{"formula": "trigonal ZrTiVN3", "sg": "P3m1, No. 156", "xc": "LAK", "remark": "doubtful: it includes the strain energy of another functional's geometry", "formation energy per atom [eV/atom]": -1.5}
{"formula": "rhombohedral Cs4RbCuSb2", "sg": "R-3m, No. 166", "xc": "GGA-PBEsol", "cell volume per atom [Å³ per atom]": 42}
{"formula": "cubic perovskite potassium niobium oxide", "xc": "SevenNet-l3i5 (machine-learned potential)", "longitudinal sound speed in the polycrystalline material [km s⁻¹]": 8.336, "S-wave velocity of the polycrystalline material [km s⁻¹]": 4.800, "Θ_D (elastic) [K]": 668.9}
{"formula": "cubic Sr2TiSnO6", "sg": "Fm-3m, No. 225", "xc": "LDA", "formation energy per atom [eV/atom]": -3.1}
{"formula": "orthorhombic FeMn2Co3Pt4", "sg": "Amm2, No. 38", "xc": "GGA-PBEsol", "mass density [g/cc]": 14.25, "mean NN distance [angstrom]": 2.486, "unit-cell edge length a [angstrom]": 4.309, "b-axis length [angstrom]": 2.788, "c-axis length [angstrom]": 21.78, "Co–neighbour distance averaged over the 12 closest atoms [angstrom]": 2.626}
{"formula": "orthorhombic Cu2Al", "sg": "Cmcm, No. 63", "case": "(001) facet, 4.2 Å thick", "xc": "mBEEF", "average DOS within approximately ±0.2 eV of the Fermi level [states/eV per atom]": 0.473}
{"formula": "double perovskite Sr2CuOsO6", "case": "(100) facet, 5.3 Å thick", "xc": "GGA-PBEsol", "ionization potential (IP) [eV]": 4.3}
{"formula": "tetragonal VPt7Ge2", "sg": "I4/mmm, No. 139", "case": "Ti incorporated on the vanadium sublattice, 1 of 5 replaced", "xc": "r²SCAN", "average DOS within approximately ±0.4 eV of the Fermi level [states/eV per atom]": 0.480, "electron spin polarization in an energy window around E_F [%]": 26.32, "cell spin magnetic moment [Bohr magnetons]": 6.419, "largest single-site spin moment (m_max) [Bohr magnetons]": 1.676}
{"formula": "orthorhombic ordered MgGe0.5Si0.5N2", "sg": "Pmn2_1, No. 31", "xc": "PET-OMAD-S (machine-learned potential)", "lowest q = 0 optical phonon frequency ν_opt (minus sign if imaginary) [cm⁻¹]": 153.1}
{"formula": "VWSn", "sg": "I4/mmm", "case": "(110) surface, 4.5 Å film", "xc": "GGA-PBEsol", "work function φ [eV]": 4.7}
{"formula": "IrNiCuAl", "sg": "F-43m", "case": "(110) surface, 4.1 Å film", "xc": "GGA-PBEsol", "average DOS within approximately ±0.2 eV of the Fermi level [states/eV per atom]": 1.012}
{"formula": "orthorhombic TiV2Mn", "sg": "Immm, No. 71", "case": "(100) facet, 8.8 Å thick", "xc": "LDA", "net spin moment [Bohr magnetons per atom]": 0.3}